{"compound": "the gas-phase dissociation Al(NMe3) → Al + NMe3", "method": "r2SCAN-D4//ωB97X-D3(BJ)", "remark": "not checked against measurements", "ΔE_diss(0 K) [eV]": 0.70}
{"compound": "amorphous oxide with a metal composition of In:Ga:Zn = 1:1:2", "system": "In atom (neighbours O at 2.12, 2.16, 2.17, 2.21, 2.24 and 2.26 Å; nearest metal Zn at 2.94 Å; 4.4 Å from the defect) at an O vacancy (charge +1; the missing O was bonded to 2 In, 1 Ga and 1 Zn; nearest metals Ga at 1.9 Å, In at 2.1 Å, Zn at 2.5 Å, In at 2.7 Å and Ga at 3.0 Å)", "method": "LAK on r2SCAN geometries", "remark": "a learned potential made the glass; this form is never the stable one in HSE06", "s-channel spin population in the atom's projector augmented-wave sphere [electrons]": 0.002, "spin-up minus spin-down p occupancy of the atom's PAW sphere [electrons]": 0.000, "spin-up minus spin-down d occupation in the atom's PAW sphere [electrons]": 0.000}
{"compound": "bare W(110)", "system": "reaction HBpin → C6H12BO2* + H* (by C-H scission; HBpin = pinacolborane), 1.13 nm² cell, gas at 10 Pa", "method": "transition-state theory on rev-vdW-DF2//r2SCAN+rVV10", "remark": "this method missed its lab check on sticking probabilities; with estimated vibrations", "log10 of the rate constant from the adsorbed state in s⁻¹ at 250 °C": 8.6}
{"compound": "Au", "space_group": "Fm3̄m, #225", "system": "free-standing (111) slab, 2.38 nm thick,, thickness of 10 atomic planes", "method": "PBEsol on rescaled r2SCAN geometries", "remark": "this method missed its lab check on elements' work functions", "workfunction ϕ [eV]": 5.28}
{"compound": "splitting of chemisorbed SiHBr into adsorbed SiH and a bromine adatom on Si-terminated MoSi₂(112) with the tetragonal structure", "method": "r2SCAN+rVV10//rev-vdW-DF2", "remark": "not checked against measurements; the surface itself rearranges", "ΔE of reaction with adsorbates at infinite separation [eV]": -0.40}
{"compound": "H⁺ elimination from PtH₂⁺ in vacuum to yield PtH", "method": "ωB97M-V//ωB97X-D3(BJ)", "remark": "not checked against measurements; unsure, as CCSD(T) disagrees; includes a large, rough spin-orbit shift", "E_diss at 0 K [eV]": 7.25}
{"compound": "Cl + Co system (two neutral atoms in free space)", "system": "spin treatment: unrestricted, state: lowest found", "method": "scalar-relativistic Hartree-Fock", "remark": "unlike r2SCAN's", "net number of unpaired electrons at 1.5 Å": 4, "net number of unpaired electrons at 1.6 Å": 4, "net number of unpaired electrons at 1.8 Å": 4}
{"compound": "a-Al₂O₃ slab with 7.2 surface OH per nm²", "system": "reaction GaMe3 → GaMe2* + Me* (GaMe3 = trimethylgallium), surface cell area 1.11 nm², p = 10 Pa", "method": "transition-state theory on ωB97M-V//r2SCAN+rVV10", "remark": "r2SCAN+rVV10 missed its lab check on sticking probabilities; includes a surface proton's move; one patch of a glass that a learned potential made; other bonds change too; the product can fall back, so it assumes a further step that takes 1 s; the slab has a lower form; with estimated vibrations", "log10 of net reaction events per site per second at 150 °C, disregarding competing reactions": -8.1, "log10 of net reaction events per site per second at 250 °C, disregarding competing reactions": -8.9, "log10 of net reaction events per site per second at 350 °C, disregarding competing reactions": -9.8, "log10 of net reaction events per site per second at 450 °C, disregarding competing reactions": -10.4}
{"compound": "electron-impact ion-pair formation from gas-phase CrO₂(NH₂)₂ giving CrO(NH₂)₂⁺ and O⁻", "method": "B2GP-PLYP-D3(BJ)//ωB97X-D3(BJ)", "remark": "not checked against measurements; the double hybrid and the other functionals disagree; a structure keeps a stray imaginary mode; spin-contaminated", "0 K thermochemical threshold energy [eV]": 13.37}
{"compound": "tBuNH2 adsorbed on bare Ru(0001)", "system": "molecular adsorbate, areal density 0.99 nm⁻²", "method": "r2SCAN+rVV10", "min. d(N–Ru), adsorbate N to surface Ru [Å]": 2.22, "largest Δr(C–N) upon adsorption [Å]": 0.028, "largest change in carbon-carbon bond length on adsorption [Å]": -0.014, "largest Δr(C–H) upon adsorption [Å]": 0.011}
{"compound": "otherwise H-covered Si(001)-2×1", "system": "reaction SnH2* → Sn* + H2(g) (elimination from an adsorbed fragment; the group's H leaves with one of its own H atoms) bridging neighbouring atoms of two dimers in one row (Si and Si), 2.36 nm² cell", "method": "HSE06-D3(BJ)//r2SCAN+rVV10 with a CCSD(T) cluster correction", "remark": "not checked against measurements; includes a rearrangement after desorption", "desorption energy of the gaseous byproduct [eV]": -0.33}
{"compound": "hydrogenated amorphous silicon nitride (SiN:H) with 20% H (modelled as Si44N62H26)", "system": "reaction Si-H + H2O → Si-OH + H2 of one molecule with one Si-H bond, at one 1.48 Å bond picked as typical, with the attacked Si bonded to H at 1.48, N at 1.74, N at 1.75 and N at 1.78 Å, and the leaving H to 1 Si", "method": "PBE0-D3(BJ) on r2SCAN+rVV10 geometries", "remark": "barely checked against measurements; the glass is a bond-switching model; probably about 0.2 eV too low, to judge by coupled cluster on molecules", "TS energy (relative to the isolated molecule and bare glass) [eV]": 1.52, "E_a (from the molecule's lowest state next to the bond) [eV]": 2.18}
{"compound": "monoclinic HfO₂", "space_group": "P2₁/c, #14", "system": "Pb substitutional on Hf, charge 0, atom: O with 3 Hf at 2.17 to 2.23 Å and 1 Pb at 2.18 Å, 2.2 Å from the defect", "method": "HSE06 ΔSCF on r2SCAN geometries", "remark": "such values missed their lab check", "O 1s BE shift referenced to the same crystallographic site in the pristine host [eV]": 0.04, "O 1s core-level binding energy shift relative to the average over O sites in the perfect crystal [eV]": 0.30}
{"compound": "dried non-crystalline SiO₂ with strained, surface-exposed Si and free OH at an areal density of 1.4 nm⁻²", "system": "surface O atom (bonded to H and Si; donating an H bond to O; 1.9 Å below the adsorbate-free surface's top heavy atom) beside reacted iPrOH (split into C3H7O (on Si) and H (on O)), adsorbed at an areal density of 0.69/nm²", "method": "r2SCAN+rVV10", "remark": "one small patch, and a learned potential made the glass; the surface is metastable, as it has a lower form; other products may be lower", "bond length d(O-H) [Å]": 0.97, "bond length d(O-Si) [Å]": 1.61, "H···O hydrogen-bond length (as donor) [Å]": 1.82}
{"compound": "short-circuited Rh(111)/wurtzite Al₀.₆₇Sc₀.₃₃N(0001)/Rh(111) capacitor", "system": "8 cation layers thick, ordered alloy with minority cations in zigzag chains, fcc Rh strained to match the film, abrupt interfaces, single domain", "method": "PBEsol on r2SCAN+rVV10 geometries", "remark": "the same calculation in HSE06 missed its lab check", "φ_Bn at the interface where P points from the electrode into the film [eV]": 1.45, "electron injection barrier at the electrode to which the polarization points [eV]": 1.54, "hole Schottky barrier height with polarization pointing away from the interface [eV]": 1.36, "p-type SBH (polarization into the interface) [eV]": 1.28}
{"compound": "Al₃Hf intermetallic", "space_group": "I4/mmm, #139", "system": "Al antisite on the Hf site, TiAl3 prototype, Pearson symbol tI8", "method": "r2SCAN + dilute-defect thermodynamics", "remark": "not checked against measurements", "effective defect formation energy E_f,eff from the local Arrhenius slope of concentration at 300 °C, stoichiometric compound [eV]": 2.32, "effective formation energy at 300 °C with 0.2 at.% excess Al [eV]": 0.00, "effective formation energy at 300 °C with 0.2 at.% excess Hf [eV]": 3.28}
{"compound": "ordered Hf₀.₅Zr₀.₅O₂", "space_group": "Pc, #7", "system": "Ga substitutional on Hf, polar orthorhombic phase, Hf and Zr in alternate (001) planes, charge -2, spin 1/2, about C1 symmetry, nucleus: Ga with 3 O at 1.96 to 2.12 Å, part of the defect and with the most spin", "method": "HSE06", "remark": "this charge is never the stable one", "nuclear quadrupole coupling constant (NQCC) of gallium-69 [MHz]": 18.7, "η_EFG": 0.42, "local spin population from Voronoi analysis [electrons]": 0.495, "net s-electron spin within the atom's projector augmented-wave sphere [electrons]": 0.378, "site-projected net spin of p character (PAW sphere) [electrons]": 0.073, "atomic d spin population ρ_d (PAW sphere) [electrons]": -0.001}
{"compound": "gaseous TeH(tBu)⁺", "system": "doublet, cation of: (tert-butyl)hydridotellurium", "method": "ωB97X-D3(BJ)", "zero point energy (ZPE) [eV]": 3.496}
{"compound": "rhombohedral-stacked WS₂ bilayer in the AbA BcB configuration", "system": "ε_xx = ε_yy = +2%, atomic planes listed from the bottom, A/B/C for anions and a/b/c for cations", "method": "optB86b-vdW", "remark": "not checked against measurements", "valence band maximum with respect to the top-surface vacuum level [eV]": -5.426, "conduction band minimum relative to the top vacuum level [eV]": -4.413}
{"compound": "H₃O⁺-promoted acid hydrolysis of the Si–N bond at the Si(NH₂)₂-NH unit of the silicon nitride model ring Si(NH₂)₂NH(SiH₂NH) in water", "system": "extra explicit waters: 3, etchant: 1 M, mechanism: associative", "method": "ωB97M-V/C-PCM//B3LYP-D4", "remark": "this method missed its lab check", "free energy ΔG of the fourth reaction intermediate referenced to infinitely separated reactants (adduct, 25 °C) [kJ mol⁻¹]": -105.0, "Gibbs free energy of the fifth transition state (Si–N bond cleavage) relative to the separated reactants at 25 °C [kJ mol⁻¹]": -100.1, "ΔG of the product complex vs. separated reactants (25 °C) [kJ mol⁻¹]": -168.3}
{"compound": "pre-reaction complex of the gas-phase ligand exchange MoO₂I₂ + Al(CH₃)₃ → MoO₂(CH₃)I + Al(CH₃)₂I", "system": "calculated as a singlet", "method": "PW6B95-D3(BJ)//ωB97X-D3(BJ)", "remark": "not checked against measurements", "H_rel (298 K, separated reactants as zero) [kJ mol⁻¹]": -52.5}
{"compound": "the reaction SiBr2Cl* → SiBrCl* + Br* on Si-terminated Mo3Si(110)", "method": "rev-vdW-DF2", "remark": "not checked against measurements", "ΔE of reaction with adsorbates at infinite separation [eV]": 0.03}
{"compound": "α-Ti", "space_group": "P63/mmc", "system": "Ge on Ti's site next to a vacancy of Ti, in the lowest form on its migration path", "method": "r²SCAN", "remark": "a rival form or path lies close; the same calculation in PBEsol missed its lab check", "trace of the relaxation volume tensor [Å³]": -10.9}
{"compound": "Ga + Hg system (two neutral atoms in free space)", "system": "lowest-energy state found, with respect to the isolated atoms", "method": "scalar-relativistic ωB97M-V", "remark": "not checked against measurements", "V(r = 1.4 Å) [eV]": 34.90, "V(r = 1.5 Å) [eV]": 22.61, "V(r = 1.6 Å) [eV]": 14.65, "V(r = 1.8 Å) [eV]": 6.076, "V(r = 2 Å) [eV]": 2.385, "V(r = 2.2 Å) [eV]": 0.800}
{"compound": "HfZn22", "space_group": "Fd-3m", "method": "optB88-vdW//rev-vdW-DF2", "remark": "not checked against measurements", "harmonic ΔG of formation at 200 °C [eV/atom]": -0.037, "harmonic ΔG of formation at 300 °C [eV/atom]": -0.037, "harmonic ΔG of formation at 400 °C [eV/atom]": -0.037}
{"compound": "Cl + Zr system (two neutral atoms in free space)", "system": "lowest-energy state found, classical scattering from the repulsive branch, as a function of c.m. collision energy", "method": "scalar-relativistic LDA", "remark": "not checked against measurements", "momentum transfer cross-section σ_mt at a collision energy of 100 eV [Å²]": 3.99, "momentum transfer cross-section σ_mt at a collision energy of 300 eV [Å²]": 2.42, "momentum transfer cross-section σ_mt at a collision energy of 1000 eV [Å²]": 1.19, "momentum transfer cross-section σ_mt at a collision energy of 3000 eV [Å²]": 0.572}
{"compound": "Gd,Ti-codoped polar orthorhombic (Pca2_1) HfO₂ with Gd on 12.5% and Ti on 6.25% of the cation sites and compensating vacancies on 3.12% of the O sites", "system": "fully relaxed, single Hf₂₆Gd₄Ti₂O₆₂ SQS", "method": "HSE06", "remark": "not checked against measurements; the polar phase is strongly distorted; 4f levels left out", "calculated band gap E_g (counting any defect levels) [eV]": 4.70}
{"compound": "gaseous TeH(OSiMe3)", "system": "name: hydrido(trimethylsiloxo)tellurium", "method": "binary-encounter-Bethe (BEB) theory on Hartree-Fock orbitals with an ωB97M-V threshold", "remark": "not checked against measurements", "total ionization cross section at an incident electron energy of 70 eV [Å²]": 18.1, "total ionization cross section at an incident electron energy of 100 eV [Å²]": 17.4, "total ionization cross section at an incident electron energy of 200 eV [Å²]": 13.5, "total ionization cross section at an incident electron energy of 500 eV [Å²]": 7.76, "total ionization cross section at an incident electron energy of 1000 eV [Å²]": 4.67}
{"compound": "gaseous ZrI", "system": "name: zirconium monoiodide", "method": "r2SCAN-D4//ωB97X-D3(BJ)", "remark": "a ground state's spin is unsure", "VIE [eV]": 6.58}
{"compound": "aqueous Si(OH)₃-OSiF₃ + F⁻ reaction (Si–O cleavage, SiO₂ cluster model)", "system": "extra explicit waters: 3, etchant: 1 M, mechanism: associative", "method": "r2SCAN-D4/SMD//B3LYP-D4", "remark": "this method missed its lab check", "ΔG‡(25 °C, largest rise from reactants or any earlier minimum) [kJ mol⁻¹]": 23.0, "lg(k/s⁻¹) per bond from Eyring theory at 25 °C and c(etchant) = 1 mol/L": 8.8}
{"compound": "2-atom Ir nanocluster on β-Si₃N₄(101̄0) whose surface holds 4.5 NH₂ and 4.5 NH per nm²", "system": "no chemical reaction with the support", "method": "rev-vdW-DF2", "remark": "the same calculation in r2SCAN+rVV10 missed its lab check; may include a change of the surface itself; an atom lies within the surface; a lower flat form between the capping groups may have been missed; rests on an intact structure that is metastable against reacting with the surface", "energy of the heaped or upright form less the flat-lying form [eV]": 0.15}
{"compound": "wurtzite AlN", "space_group": "P63mc", "system": "As on N's site, charge +2, 2 unpaired electrons, no free-carrier scattering, 1e20 defects/cm³, averaged over directions", "method": "HSE06 (partly with r2SCAN force constants) + T-matrix and Boltzmann transport", "remark": "the same calculation in r2SCAN missed its lab check on dopants that give free carriers; leaves out scattering by the defect's spin or reorientation; rough, as its electronic state depends on the k-points", "lattice thermal conductivity at 300 K with defect scattering from the mass difference only [W m⁻¹ K⁻¹]": 165}